First-principles data

formula, case, theory, interatomic distance R(S-H) for the bond cleaved during the reaction [Å], sulfur-hydrogen bond order from Mayer analysis for the bond that the reaction breaks, Ir–S separation for the bond created by the reaction [Å], Mayer bond index of the Ir-S bond that the reaction creates, Ir–H separation for the bond created by the reaction [Å], Mayer bond index of the Ir-H bond that the reaction creates
encounter complex of H2S with Ir(acac)(CO) before the gas-phase oxidative addition forming IrH(acac)(SH)(CO), singlet; acac: acetylacetonate, ωB97X-D3(BJ), 1.35, 0.94, 2.25, 0.90, 2.86, 0.00